Computed values

LAK ΔSCF on r²SCAN geometries predicts that an In atom (neighbours O at 2.10, 2.11, 2.12, 2.12 and 2.29 Å; nearest metal Ga at 3.33 Å; 2.24 Å from the defect) at an O vacancy (charge +2; the missing O was bonded to 3 In and 1 Ga; nearest metals In at 2.0 Å, In at 2.2 Å, Ga at 2.8 Å, In at 2.8 Å and In at 3.5 Å) in amorphous InGaZnO4 (cooled at 270 K/ps) (remark: not checked against measurements; a learned potential made the glass; the structure isn't a minimum in HSE06; includes a lasting rearrangement of the glass; without the cell's charged background, about 0.2 eV higher per unit of positive charge) has an In 3d chemical shift in binding energy, referenced to the average of all In sites in the defect-free film of 0.15 eV. r²SCAN ΔSCF gives an In atom (neighbours O at 2.00, 2.02, 2.13, 2.22, 2.55 and 2.57 Å; nearest metal Ga at 3.17 Å) in amorphous oxide of In and Ga in the atomic ratio 1:5 (undefected host, quenched structure no. 2) (remark: not checked against measurements; a learned potential made the glass) an In 3d chemical shift in binding energy, referenced to the average of all In sites in the defect-free film of 0.07 eV. HSE06 ΔSCF on r²SCAN geometries gives an In atom (neighbours O at 2.07, 2.10, 2.12, 2.26 and 2.36 Å; H at 1.87 Å; nearest metal Ga at 3.04 Å; 1.87 Å from the defect) at interstitial H (charge -1; as H on metal; nearest metals In at 1.9 Å, In at 2.0 Å, In at 2.4 Å, Ga at 2.7 Å and Ga at 3.2 Å) in amorphous oxide of In and Ga in the atomic ratio 2:1 (remark: not checked against measurements; a learned potential made the glass; usually not the lowest form at this charge; without the cell's charged background, about 0.2 eV higher per unit of positive charge) an In 3d chemical shift in binding energy, referenced to the average of all In sites in the defect-free film of -0.38 eV. r²SCAN ΔSCF predicts that an In atom (neighbours O at 2.06, 2.11, 2.16, 2.25 and 2.32 Å; H at 1.89 Å; nearest metal In at 3.26 Å; 1.89 Å from the defect) at interstitial H (charge -1; as H on metal; nearest metals In at 1.9 Å, In at 2.0 Å, Ga at 3.0 Å, In at 3.1 Å and In at 3.4 Å) in amorphous oxide of In and Ga in the atomic ratio 3:1 (remark: not checked against measurements; a learned potential made the glass; usually not the lowest form at this charge; includes a lasting rearrangement of the glass; without the cell's charged background, about 0.2 eV higher per unit of positive charge) has an In 3d chemical shift in binding energy, referenced to the average of all In sites in the defect-free film of -0.51 eV. r²SCAN ΔSCF predicts that an In atom (with a share of the trapped electrons; neighbours O at 2.11, 2.11, 2.17 and 2.22 Å; nearest metal In at 3.11 Å; 1.99 Å from the defect) at an O vacancy (charge 0; the missing O was bonded to 4 In; nearest metals In at 2.0 Å, In at 2.0 Å, In at 2.4 Å, In at 2.7 Å and In at 4.0 Å) in In2O3 in the amorphous state (remark: not checked against measurements; a learned potential made the glass; it may ionize in a larger cell) has an In 3d chemical shift in binding energy, referenced to the average of all In sites in the defect-free film of -0.40 eV. r²SCAN ΔSCF on HSE06 geometries predicts that an In atom (bonded to 4 As at 2.62 Å; 8.1 Å into the In0.5Ga0.5As from the interface) in a stack of pseudomorphic In0.5Ga0.5As layer on an InP(001) substrate (remark: atoms' shifts narrowly missed their lab check; one small model of the interface; the alloy is an ordered stand-in) has an E_B − ⟨E_B⟩ for In 3d (average taken inside the In0.5Ga0.5As) of -0.01 eV. r²SCAN ΔSCF gives a metal with a share of the trapped electrons at an O vacancy holding one H (charge -1; with two electrons trapped on metals) in amorphous In-Ga-Zn-O (In:Ga:Zn = 2:1:2) (remark: not checked against measurements; a learned potential made the glass; without the cell's charged background, about 0.2 eV higher per unit of positive charge; some sites may ionize in a larger cell; some sites aren't minima in HSE06; some sites include a lasting rearrangement of the glass; most sites are probably less stable than at charge +1) a mean In 3d core-level binding-energy shift over 10 In sites (relative to the In mean in the defect-free film) of -0.32 eV, an In 3d CLS (min. of 10 In sites, site BE minus average In BE in the defect-free film) of -0.69 eV and a highest In 3d core-level shift among 10 In sites, relative to the mean In 3d binding energy of the defect-free film of -0.03 eV. r²SCAN ΔSCF predicts that an In atom (with a share of the trapped electrons; neighbours O at 2.13, 2.16, 2.17 and 2.39 Å; nearest metal Zn at 2.88 Å; 1.91 Å from the defect) at an O vacancy (charge 0; the missing O was bonded to 2 In and 2 Zn; nearest metals Zn at 1.6 Å, In at 1.9 Å, In at 2.2 Å, Zn at 2.4 Å and In at 3.5 Å) in amorphous In-Ga-Zn oxide (In:Ga:Zn = 2:1:1) (remark: not checked against measurements; a learned potential made the glass) has an In 3d chemical shift in binding energy, referenced to the average of all In sites in the defect-free film of 0.06 eV. r²SCAN ΔSCF gives an In atom (with a share of the trapped electrons; neighbours O at 2.15, 2.17, 2.20 and 2.34 Å; nearest metal In at 2.85 Å; 2.62 Å from the defect) at interstitial H (charge -1; as a hydroxyl; nearest metals Ga at 2.4 Å, In at 2.6 Å, In at 2.6 Å, In at 2.6 Å and In at 2.9 Å) in amorphous In-Ga-Zn-O (In:Ga:Zn = 2:2:1) (remark: not checked against measurements; a learned potential made the glass; it may ionize in a larger cell; metals trap two of the electrons, and in HSE06 such forms are almost never as stable as charge +1; without the cell's charged background, about 0.2 eV higher per unit of positive charge) an In 3d chemical shift in binding energy, referenced to the average of all In sites in the defect-free film of -0.55 eV. r²SCAN ΔSCF gives the As_{Si}-In_{Si} complex in diamond cubic elemental silicon (charge 0, atom: In with 3 Si at 2.51 Å and 1 As at 2.62 Å, part of the defect) (remark: such values missed their lab check, which had only other elements; one k-point can split like atoms by about 0.3 eV) an In 3d binding energy minus that of indium substituting for silicon in charge state -1 of 0.65 eV, an initial-state In 3d binding-energy shift with respect to the In_Si defect with charge -1 of 0.58 eV and a final-state screening term in ΔE_B(In 3d) relative to In_Si(q = -1) of 0.07 eV. LAK ΔSCF on r²SCAN geometries predicts that the nearest metal to an H on metal at interstitial H (charge -1) in amorphous oxide of In and Ga in the atomic ratio 1:1 (remark: not checked against measurements; a learned potential made the glass; without the cell's charged background, about 0.2 eV higher per unit of positive charge; some sites include a lasting rearrangement of the glass; most sites probably have a lower form) has an In 3d CLS (min. of 6 In sites, site BE minus average In BE in the defect-free film) of -0.80 eV and a highest In 3d core-level shift among 6 In sites, relative to the mean In 3d binding energy of the defect-free film of 0.15 eV. r²SCAN ΔSCF gives an In atom (with a share of the trapped electrons; neighbours O at 2.07, 2.16, 2.19 and 2.23 Å; nearest metal In at 2.94 Å; 2.0 Å from the defect) at an O vacancy (charge 0; the missing O was bonded to 3 In; nearest metals In at 1.6 Å, In at 2.0 Å, In at 2.2 Å, Ga at 3.0 Å and Zn at 3.2 Å) in amorphous In-Ga-Zn-O (In:Ga:Zn = 4:2:3) (remark: not checked against measurements; a learned potential made the glass) an In 3d chemical shift in binding energy, referenced to the average of all In sites in the defect-free film of -0.16 eV.